fluorinated hexagonal La2O3(0001), with 15.0 F per nm², surface O atom (bonded to 3 La; 2.8 Å below the surface's top heavy atom; one of 2 alike) by PBEsol ΔSCF on r2SCAN+rVV10 geometries (remark: its lab check passed, but had no case like this; one of several forms of this termination; the surface is metastable, as it has a lower form; a little less sure, as it converged slowly) => O 1s core ionization energy (vacuum-level reference, calibrated using one measured peak) 534.27 eV